Computed values

Ni7PdCu2Ag2 (space group P1) by MACE-MPA-0 (machine-learned potential) => shear modulus (Hill average) 56.32 GPa, Young's modulus (Hill average) 150.0 GPa, highest zone-centre vibration of the computed cell 237.7 cm⁻¹, energy of mixing from Pd4CuAg and Ni4CuAg in the C2/m structure 10.58 meV/atom, Poisson's ratio (Hill average) 0.332, longitudinal speed of sound in a polycrystal 4.875 km/s
IrPtSn4 (space group #123) by PET-MAD-S 1.6 (machine-learned potential) => shear modulus (Hill average) 32.33 GPa, Young's modulus (Hill average) 87.09 GPa, elastic constant C11 136.4 GPa, elastic constant C12 77.11 GPa, elastic constant C13 71.07 GPa, elastic constant C33 142.6 GPa
PtNiCu6 (space group C2/m) by EAM (force field) => shear modulus (Hill average) 60.66 GPa, Young's modulus (Hill average) 160.1 GPa, Poisson's ratio (Hill average) 0.320, longitudinal speed of sound in a polycrystal 4.495 km/s, transverse speed of sound in a polycrystal 2.312 km/s, elastic Debye temperature 340.4 K
V2RhC (space group #194) by PET-OMat-S (machine-learned potential) => shear modulus (Hill average) 104.8 GPa, Young's modulus (Hill average) 272.8 GPa, elastic constant C11 403.9 GPa, elastic constant C12 128.8 GPa, elastic constant C13 144.2 GPa, elastic constant C33 417.0 GPa
Rh4BiP3S4 (space group R3) by MACE-MPA-0+D3(BJ) (machine-learned potential) => shear modulus (Hill average) 78.17 GPa, Young's modulus (Hill average) 202.7 GPa, highest zone-centre vibration of the computed cell 373.5 cm⁻¹, energy of mixing from RhBiS and RhPS in the P213 structure 67.52 meV/atom, Poisson's ratio (Hill average) 0.296, longitudinal speed of sound in a polycrystal 6.148 km/s
Ba3Ta2TiO9 (space group P-3m1) by SevenNet-0 (machine-learned potential) => shear modulus (Hill average) 79.52 GPa, Young's modulus (Hill average) 203.8 GPa, highest zone-centre vibration of the computed cell 568.5 cm⁻¹, energy of mixing from BaTiO3 and BaTaO3 in the Pm-3m structure -41.55 meV/atom, Poisson's ratio (Hill average) 0.281, longitudinal speed of sound in a polycrystal 5.826 km/s
Y2FeAl2Ga4 (space group #139) by MACE-MPA-0 (machine-learned potential) => shear modulus (Hill average) 41.02 GPa, Young's modulus (Hill average) 104.5 GPa, highest zone-centre vibration of the computed cell 315.1 cm⁻¹, energy of mixing from Y2FeGa6 and Y2FeAl6 in the Fm-3m structure 6.301 meV/atom, Poisson's ratio (Hill average) 0.274
In4AlP2Sb3 (space group #44) by PET-OMat-S (machine-learned potential) => shear modulus (Hill average) 23.54 GPa, Young's modulus (Hill average) 60.42 GPa, Poisson's ratio (Hill average) 0.283, Vickers hardness (empirical estimate) 3.555 GPa, longitudinal speed of sound in a polycrystal 3.977 km/s, transverse speed of sound in a polycrystal 2.188 km/s
MgPb7Se8 (space group C2/m) by PET-OMat-S (machine-learned potential) => shear modulus (Hill average) 22.71 GPa, Young's modulus (Hill average) 58.00 GPa, Poisson's ratio (Hill average) 0.277
Cs2K2CdP2 (space group #166) by SevenNet-l3i5 (machine-learned potential) => shear modulus (Hill average) 5.65 GPa, Young's modulus (Hill average) 14.87 GPa, elastic constant C11 21.33 GPa, elastic constant C12 9.38 GPa, elastic constant C13 9.93 GPa, elastic constant C33 20.28 GPa
MgPt5Pd2 (space group #139) by EAM (force field) => shear modulus (Hill average) 54.26 GPa, Young's modulus (Hill average) 151.2 GPa, elastic constant C11 290.4 GPa, elastic constant C12 220.1 GPa, elastic constant C13 209.7 GPa, elastic constant C33 265.3 GPa
Ni3Ag5 (space group #65) by SevenNet-l3i5 (machine-learned potential) => shear modulus (Hill average) 36.94 GPa, Young's modulus (Hill average) 101.1 GPa, highest zone-centre vibration of the computed cell 215.8 cm⁻¹, Poisson's ratio (Hill average) 0.368, longitudinal speed of sound in a polycrystal 4.286 km/s, transverse speed of sound in a polycrystal 1.960 km/s